DFT results

- monoclinic calcium lanthanum hafnium phosphide CaLa₂HfP₄ (P2/m, monoclinic): r²SCAN (remark: metallic, and in good metals electrons carry most of the heat) K/G 1.58, longitudinal sound velocity 5.34 km s⁻¹, transverse wave speed c_T 3.13 km s⁻¹, average elastic wave velocity v_m 3.47 km s⁻¹, Debye temperature (Θ_D) 358 K, amorphous limit of the lattice thermal conductivity 0.77 W/m·K
- monoclinic iridium palladium boride IrPd₃B₂ (C2/m, monoclinic): r²SCAN (remark: metallic, and in good metals electrons carry most of the heat) K/G 3.80, longitudinal sound velocity 4.78 km s⁻¹, transverse wave speed c_T 2.11 km s⁻¹, average elastic wave velocity v_m 2.38 km s⁻¹, Debye temperature (Θ_D) 304 K, amorphous limit of the lattice thermal conductivity 0.92 W/m·K
- triclinic CuC₅NH₅Cl₃ (P-1, triclinic): r2SCAN+rVV10 K/G 2.69, longitudinal sound velocity 4.03 km s⁻¹, transverse wave speed c_T 2.01 km s⁻¹, average elastic wave velocity v_m 2.25 km s⁻¹, Debye temperature (Θ_D) 293 K, amorphous limit of the lattice thermal conductivity 0.85 W/m·K
- tetragonal Y-Sc-Pt compound YSc₃Pt₄ (P4/mmm, tetragonal): r²SCAN (remark: metallic, and in good metals electrons carry most of the heat) K/G 3.79, longitudinal sound velocity 4.14 km s⁻¹, transverse wave speed c_T 1.83 km s⁻¹, average elastic wave velocity v_m 2.06 km s⁻¹, Debye temperature (Θ_D) 232 K, amorphous limit of the lattice thermal conductivity 0.62 W/m·K
- orthorhombic hafnium copper nitride Hf₂CuN (Cmcm, orthorhombic): r²SCAN (remark: metallic, and in good metals electrons carry most of the heat) K/G 2.09, longitudinal sound velocity 4.85 km s⁻¹, transverse wave speed c_T 2.62 km s⁻¹, average elastic wave velocity v_m 2.93 km s⁻¹, Debye temperature (Θ_D) 358 K, amorphous limit of the lattice thermal conductivity 0.95 W/m·K
- rhombohedral OSiY (R-3m, rhombohedral): r²SCAN K/G 1.61, longitudinal sound velocity 6.96 km s⁻¹, transverse wave speed c_T 4.06 km s⁻¹, average elastic wave velocity v_m 4.50 km s⁻¹, Debye temperature (Θ_D) 519 K, amorphous limit of the lattice thermal conductivity 1.3 W/m·K
- monoclinic platinum rhodium telluride PtRhTe₄ (P2/m, monoclinic): r2SCAN+rVV10 (remark: metallic, and in good metals electrons carry most of the heat) K/G 1.82, longitudinal sound velocity 3.37 km s⁻¹, transverse wave speed c_T 1.90 km s⁻¹, average elastic wave velocity v_m 2.11 km s⁻¹, Debye temperature (Θ_D) 216 K, amorphous limit of the lattice thermal conductivity 0.47 W/m·K
- cubic Sc-Pt-Ag compound Sc₄PtAg (F-43m, cubic): r²SCAN (remark: metallic, and in good metals electrons carry most of the heat) K/G 3.01, longitudinal sound velocity 4.39 km s⁻¹, transverse wave speed c_T 2.11 km s⁻¹, average elastic wave velocity v_m 2.37 km s⁻¹, Debye temperature (Θ_D) 256 K, amorphous limit of the lattice thermal conductivity 0.63 W/m·K
- tetragonal manganese tantalum oxide Mn₃Ta₂O₈ (I4₁/a, tetragonal): r2SCAN+U K/G 2.91, longitudinal sound velocity 5.35 km s⁻¹, transverse wave speed c_T 2.60 km s⁻¹, average elastic wave velocity v_m 2.92 km s⁻¹, Debye temperature (Θ_D) 379 K, amorphous limit of the lattice thermal conductivity 1.1 W/m·K
- BaNiIn6 (P4/mmm): r²SCAN (remark: metallic, and in good metals electrons carry most of the heat) K/G 1.95, longitudinal sound velocity 3.54 km s⁻¹, transverse wave speed c_T 1.95 km s⁻¹, average elastic wave velocity v_m 2.18 km s⁻¹, Debye temperature (Θ_D) 220 K, amorphous limit of the lattice thermal conductivity 0.48 W/m·K
- hexagonal Mg-Cu-Al compound Mg₂CuAl (P6₃/mmc, hexagonal): r²SCAN (remark: metallic, and in good metals electrons carry most of the heat) K/G 1.52, longitudinal sound velocity 6.19 km s⁻¹, transverse wave speed c_T 3.66 km s⁻¹, average elastic wave velocity v_m 4.06 km s⁻¹, Debye temperature (Θ_D) 467 K, amorphous limit of the lattice thermal conductivity 1.1 W/m·K
- monoclinic strontium oxide SrO₂ (C2/c, monoclinic): r²SCAN K/G 2.31, longitudinal sound velocity 5.16 km s⁻¹, transverse wave speed c_T 2.70 km s⁻¹, average elastic wave velocity v_m 3.03 km s⁻¹, Debye temperature (Θ_D) 368 K, amorphous limit of the lattice thermal conductivity 0.98 W/m·K
- rhombohedral barium palladium tin arsenide Ba₂Pd₆SnAs (R-3m, rhombohedral): r²SCAN (remark: metallic, and in good metals electrons carry most of the heat) K/G 4.06, longitudinal sound velocity 3.76 km s⁻¹, transverse wave speed c_T 1.62 km s⁻¹, average elastic wave velocity v_m 1.83 km s⁻¹, Debye temperature (Θ_D) 191 K, amorphous limit of the lattice thermal conductivity 0.48 W/m·K
- MnZn5 (Cmmm): r²SCAN (remark: metallic, and in good metals electrons carry most of the heat) K/G 2.08, longitudinal sound velocity 4.48 km s⁻¹, transverse wave speed c_T 2.42 km s⁻¹, average elastic wave velocity v_m 2.70 km s⁻¹, Debye temperature (Θ_D) 334 K, amorphous limit of the lattice thermal conductivity 0.89 W/m·K
- tetragonal Nb-Mo-Mn compound Nb₄Mo₃Mn (P4/mmm, tetragonal): r²SCAN (remark: metallic, and in good metals electrons carry most of the heat) K/G 2.70, longitudinal sound velocity 5.54 km s⁻¹, transverse wave speed c_T 2.76 km s⁻¹, average elastic wave velocity v_m 3.09 km s⁻¹, Debye temperature (Θ_D) 363 K, amorphous limit of the lattice thermal conductivity 0.95 W/m·K
- Cd3PCl3 (P-3m1): r2SCAN+rVV10 K/G 3.15, longitudinal sound velocity 3.67 km s⁻¹, transverse wave speed c_T 1.74 km s⁻¹, average elastic wave velocity v_m 1.95 km s⁻¹, Debye temperature (Θ_D) 197 K, amorphous limit of the lattice thermal conductivity 0.46 W/m·K
- La5B2O2N4 (C2/m): r²SCAN (remark: metallic, and in good metals electrons carry most of the heat) K/G 1.85, longitudinal sound velocity 5.88 km s⁻¹, transverse wave speed c_T 3.30 km s⁻¹, average elastic wave velocity v_m 3.67 km s⁻¹, Debye temperature (Θ_D) 441 K, amorphous limit of the lattice thermal conductivity 1.1 W/m·K
- orthorhombic Sc-Zr-Zn compound ScZr₂Zn₂ (Cmcm, orthorhombic): r²SCAN (remark: metallic, and in good metals electrons carry most of the heat) K/G 2.31, longitudinal sound velocity 4.94 km s⁻¹, transverse wave speed c_T 2.59 km s⁻¹, average elastic wave velocity v_m 2.90 km s⁻¹, Debye temperature (Θ_D) 321 K, amorphous limit of the lattice thermal conductivity 0.78 W/m·K
- orthorhombic cesium tin fluoride Cs₂SnF₄ (Cmcm, orthorhombic): r²SCAN K/G 1.51, longitudinal sound velocity 2.29 km s⁻¹, transverse wave speed c_T 1.36 km s⁻¹, average elastic wave velocity v_m 1.50 km s⁻¹, Debye temperature (Θ_D) 151 K, amorphous limit of the lattice thermal conductivity 0.32 W/m·K
- rhombohedral Sr-La-Pt compound SrLa₃Pt₈ (R3m, rhombohedral): r²SCAN (remark: metallic, and in good metals electrons carry most of the heat) K/G 2.55, longitudinal sound velocity 3.99 km s⁻¹, transverse wave speed c_T 2.02 km s⁻¹, average elastic wave velocity v_m 2.27 km s⁻¹, Debye temperature (Θ_D) 249 K, amorphous limit of the lattice thermal conductivity 0.61 W/m·K
- triclinic Li₂C₂O₂N₈·4H₂O (P-1, triclinic): r2SCAN+rVV10 K/G 2.44, longitudinal sound velocity 4.95 km s⁻¹, transverse wave speed c_T 2.54 km s⁻¹, average elastic wave velocity v_m 2.85 km s⁻¹, Debye temperature (Θ_D) 412 K, amorphous limit of the lattice thermal conductivity 1.3 W/m·K
- HfZr2Al2 (P4/mbm): r²SCAN (remark: metallic, and in good metals electrons carry most of the heat) K/G 1.49, longitudinal sound velocity 5.68 km s⁻¹, transverse wave speed c_T 3.38 km s⁻¹, average elastic wave velocity v_m 3.74 km s⁻¹, Debye temperature (Θ_D) 408 K, amorphous limit of the lattice thermal conductivity 0.93 W/m·K
- tetragonal calcium magnesium rhodium phosphide Ca₂MgRh₄P₃ (P-4m2, tetragonal): r²SCAN (remark: metallic, and in good metals electrons carry most of the heat) K/G 2.44, longitudinal sound velocity 5.83 km s⁻¹, transverse wave speed c_T 3.00 km s⁻¹, average elastic wave velocity v_m 3.36 km s⁻¹, Debye temperature (Θ_D) 394 K, amorphous limit of the lattice thermal conductivity 1.0 W/m·K
- tetragonal Mo-Cr-Rh compound MoCrRh₆ (P4/mmm, tetragonal): r²SCAN (remark: metallic, and in good metals electrons carry most of the heat) K/G 1.63, longitudinal sound velocity 6.44 km s⁻¹, transverse wave speed c_T 3.74 km s⁻¹, average elastic wave velocity v_m 4.15 km s⁻¹, Debye temperature (Θ_D) 514 K, amorphous limit of the lattice thermal conductivity 1.3 W/m·K